DFT results

ZnAu$_{2}$Ni in Fm$\bar{3}$m by HSE06 => second-order elastic constant C$_{44}$ 79.18 GPa, VRH Poisson's ratio 0.422
Cs2NbOF5 in I4mm by MACE-MPA-0 (machine-learned potential) => second-order elastic constant C$_{44}$ 3.86 GPa, VRH Poisson's ratio 0.377, longitudinal wave velocity of the polycrystalline aggregate 2.090 km s⁻¹, polycrystalline transverse sound velocity 0.928 km s⁻¹, Debye temperature derived from elastic moduli 108.8 K
Ga$_{2}$Cd$_{2}$O$_{5}$ in R3m by PBEsol => second-order elastic constant C$_{44}$ 21.23 GPa, VRH Poisson's ratio 0.422, longitudinal wave velocity of the polycrystalline aggregate 5.200 km s⁻¹, polycrystalline transverse sound velocity 1.909 km s⁻¹, Debye temperature derived from elastic moduli 278.0 K
MoV$_{5}$Si$_{2}$ in P$\bar{4}$m2 by PBEsol => second-order elastic constant C$_{44}$ 94.64 GPa, VRH Poisson's ratio 0.301, longitudinal wave velocity of the polycrystalline aggregate 7.341 km s⁻¹, polycrystalline transverse sound velocity 3.918 km s⁻¹, Debye temperature derived from elastic moduli 556.2 K
VTiC in I4$_{1}$md by SevenNet-l3i5 (machine-learned potential) (remark: doubtful: it relaxed to a cell whose proportions differ from the given one's by over 8%) => second-order elastic constant C$_{44}$ 83.38 GPa, VRH Poisson's ratio 0.340, longitudinal wave velocity of the polycrystalline aggregate 7.293 km s⁻¹, polycrystalline transverse sound velocity 3.593 km s⁻¹, Debye temperature derived from elastic moduli 521.8 K
BiAgMgBa in F$\bar{4}$3m by PBEsol => second-order elastic constant C$_{44}$ 2.93 GPa, VRH Poisson's ratio 0.418, longitudinal wave velocity of the polycrystalline aggregate 2.607 km s⁻¹, polycrystalline transverse sound velocity 0.976 km s⁻¹, Debye temperature derived from elastic moduli 108.0 K
Ga5P4Sb in R3m by PET-OMat-S (machine-learned potential) => second-order elastic constant C$_{44}$ 37.06 GPa, VRH Poisson's ratio 0.244, empirical Vickers hardness estimate 6.054 GPa, longitudinal wave velocity of the polycrystalline aggregate 5.195 km s⁻¹, polycrystalline transverse sound velocity 3.025 km s⁻¹, Debye temperature derived from elastic moduli 353.8 K
Li$_{6}$KAsO$_{6}$ in R$\bar{3}$m by PET-OMAD-S (machine-learned potential) => second-order elastic constant C$_{44}$ 62.09 GPa, VRH Poisson's ratio 0.255, longitudinal wave velocity of the polycrystalline aggregate 7.177 km s⁻¹, polycrystalline transverse sound velocity 4.116 km s⁻¹, Debye temperature derived from elastic moduli 646.8 K